{"formula": "InNaCs2F6", "sg": "Fm-3m, no. 225", "xc": "DFT (PBEsol)", "computed bandgap [eV]": 5.5}
{"formula": "RuCoSi4", "sg": "R-3m", "xc": "PET-OMat-S (machine-learned potential)", "V/N [A^3/atom]": 14}
{"formula": "ZnK4As2", "sg": "R-3m, no. 166", "xc": "DFT (PBEsol)", "computed minimum direct band gap [eV]": 0.822}
{"formula": "MnFe2CoB2", "sg": "Cm", "case": "+1.6% biaxial strain in the (001) plane", "xc": "SevenNet-0 (machine-learned potential)", "V/N [A^3/atom]": 9}
{"formula": "Zn2SeTe", "sg": "R3m, no. 160", "xc": "DFT (PBEsol)", "V/N [A^3/atom]": 25}
{"formula": "SnSSe", "case": "free-standing 2D crystal, at the lattice parameters of WSSe", "xc": "HSE03", "remark": "doubtful: this k-mesh is coarse for a metal", "work function Φ [eV]": 5.6}
{"formula": "NiCoFe", "sg": "P3m1, no. 156", "case": "ε_[0001] = -3%, uniaxial", "xc": "MEAM (force field)", "strain energy [meV per atom]": 8.657, "longitudinal stress in uniaxial tension (+) or compression (−) [GPa]": -8.134}
{"formula": "NbScLiS4", "sg": "P2/m, no. 10", "xc": "SevenNet-l3i5 (machine-learned potential)", "G_H [GPa]": 22.08, "VRH Young's modulus [GPa]": 56.26, "ν_VRH": 0.274, "v_L (polycrystal) [km s⁻¹]": 4.626, "aggregate shear-wave velocity V_S [km s⁻¹]": 2.581, "Θ_D (elastic) [K]": 317.6}
{"formula": "Ge3SiO8", "sg": "R-3, no. 148", "xc": "PBE0@PBE", "computed minimum direct band gap [eV]": 4.045}
{"formula": "In3Sc4N7", "sg": "R-3m, no. 166", "case": "R-3m-type order, 14% pairs of dissimilar atoms", "xc": "DFT (PBEsol)", "V/N [A^3/atom]": 12}
{"formula": "wurtzite beryllium oxide", "sg": "P63mc, no. 186", "case": "[11-20] axis strained by +3%, remaining dimensions unchanged", "xc": "HSE06@PBE", "computed minimum direct band gap [eV]": 9.127, "experimental value": "unstrained BeO (P63mc): band gap = 10.6 eV"}
{"formula": "Sn2GeSi", "sg": "Pmm2, no. 25", "xc": "DFT-LDA", "lattice constant a [angstrom]": 4.193, "lattice constant b [angstrom]": 4.253, "unit-cell edge length c [angstrom]": 6.035, "density ρ [g/cm3]": 5.217, "average nearest-neighbor distance ⟨d_NN⟩ [angstrom]": 2.528, "shortest Si–X distance (X in the first shell) [angstrom]": 2.460}
{"formula": "MoTa5N6", "sg": "P-6m2, no. 187", "case": "-1.2% (0001) biaxial strain", "xc": "PET-MAD-S 1.6 (machine-learned potential)", "strain energy [meV per atom]": 6.451, "⟨σ_∥⟩ (tension positive) [GPa]": -8.315}
{"formula": "beta-tin selenide", "xc": "r²SCAN+rVV10", "computed minimum direct band gap [eV]": 0.524, "experimental value": "SnSe (orthorhombic, Pnma): smallest direct gap = 1.2 eV (300 K)"}
{"formula": "SnGeSi2O8", "sg": "C2", "case": "-0.8% uniaxial strain along [100]", "xc": "DFT (PBEsol)", "electron effective mass [mₑ]": 0.60}
{"formula": "BaLa2Zr", "sg": "P-6m2", "xc": "PET-OMat-S (machine-learned potential)", "lowest zone-center optical phonon frequency (negative if imaginary) [cm-1]": 24.71}